Calculated properties

At the GGA-PBEsol level, SiTiY in P4/nmm, no. 129 shows a crystallographic density Dx of 4.57 g/cc, a decomposition energy (negative if stable) of 3 meV atom⁻¹ and a DOS at EF of 1.07 per eV per atom.
At the G₀W₀@r2SCAN (with r2SCAN's spin-orbit coupling added) level, thortveitite-type As2Mg2O7 in C2/m, no. 12 shows a calculated G0W0+SOC direct band gap of 6.91 eV and a calculated Eg,dir − Eg (G0W0+SOC) of 0.00 eV.
According to r²SCAN, a (11-20) slab of Be3O8P2 in R3, no. 146 has a surface formation energy of 1.0 J m-2.
At the GGA-PBEsol level, Sc4Hf2C5 in C2/m shows an incompressibility of 140 GPa.